First-principles data

MnSbSe3 in Pnma by r2SCAN+rVV10 → band centre from the Fermi level (filled shells, Se 4p) -3.27 eV
Al3 Hf2 Ti1 in P6$_{3}$/mmc by DFT (r2SCAN) → permittivity at 633 nm (ε1) -0.03, permittivity at 633 nm (ε2) 20
MgPtAu4 in C2/c by DFT (r2SCAN) → absorption of a small sphere in water (400 to 700 nm) 23 μm²/μm³, absorption of a small sphere in water (700 to 1350 nm) 4.9 μm²/μm³
C$_{7}$H$_{5}$Br$_{2}$NO$_{2}$ in P$\bar{1}$ by r2SCAN+rVV10 shifted to the HSE06 gap → refractive index at 589 nm (at 40° from a) 1.57, refractive index at 589 nm (at 9° from b) 2.06, refractive index at 589 nm (at 40° from c) 2.25
La4Mg3Ge in P4/mmm by DFT (r2SCAN) → nearest neighbours (La–La) 3.06 Å, nearest neighbours (La–Ge) 3.21 Å, nearest neighbours (La–Mg) 3.42 Å
C12H16CoN2O6 in C2/c by r2SCAN+rVV10 shifted to the HSE06 gap → refractive index at 589 nm (at 15° from c) 1.54, refractive index at 589 nm (along b) 1.73, refractive index at 589 nm (at 33° from a) 1.74
F8 Nb1 Ra2 in Cm by DFT (r2SCAN) → electron density of states mass 17 m_e, effective density of conduction states at 300 K 1.7e+21 per cm³, distance to the next conduction band of its spin 0.44 eV, hole density of states mass 24 m_e, effective density of valence states at 300 K 2.9e+21 per cm³
BaSrIr2Si2 in P4mm by r2SCAN+rVV10 → mean interband ε2 from 800 to 2500 nm 16
potassium trifluoromanganate in Imma by r2SCAN+U → electrons per atom (filled shells, K 3p) 6.0, band centre from the valence band top (filled shells, K 3p) -12.40 eV, electrons per atom (filled shells, Mn 3d) 5.2, band centre from the valence band top (filled shells, Mn 3d) -1.56 eV, electrons per atom (filled shells, F 2p) 5.8, band centre from the valence band top (filled shells, F 2p) -4.12 eV
Ta3PdCu in I4mm by DFT (r2SCAN) → colour CIELAB (L*) 78, colour CIELAB (a*) 0.00, colour CIELAB (b*) 2, colour CIELAB (C*) 2
Ag3 Y7 in P6$_{3}$mc by DFT (r2SCAN) → formation energy -0.15 eV/atom
Mn1 Nb1 Rh1 Ru1 in F$\bar{4}$3m by DFT (r2SCAN) → interband ε2 (0.5 eV) 54, interband ε2 (0.75 eV) 44, interband ε2 (1 eV) 40, interband ε2 (1.25 eV) 37, interband ε2 (1.5 eV) 24, interband ε2 (2 eV) 29
Sc2BiSe in R3m by DFT (r2SCAN) → electrons per atom (filled shells, Sc 3d) 1.9, band centre from the Fermi level (filled shells, Sc 3d) -2.28 eV, electrons per atom (filled shells, Bi 6s) 1.7, band centre from the Fermi level (filled shells, Bi 6s) -10.97 eV, electrons per atom (filled shells, Bi 6p) 3.9, band centre from the Fermi level (filled shells, Bi 6p) -2.40 eV
Cu14 Ge1 Si1 in Amm2 by DFT (r2SCAN) → nearest neighbours (Cu–Cu) 2.51 Å, nearest neighbours (Cu–Si) 2.52 Å, nearest neighbours (Cu–Ge) 2.55 Å
Cs1 S3 Ta1 in Pnma by hybrid DFT (HSE06) → theoretical least direct gap 1.95 eV, theoretical band gap with spin-orbit coupling 1.95 eV, theoretical least direct gap with spin-orbit coupling 1.95 eV
LaCu4P3 in P4/nmm by DFT (r2SCAN) → states at the Fermi level per eV per atom of its element (La 5d) 0.19, states at the Fermi level per eV per atom of its element (La 4f) 0.075, states at the Fermi level per eV per atom of its element (Cu 3d) 0.064, states at the Fermi level per eV per atom of its element (P 3p) 0.15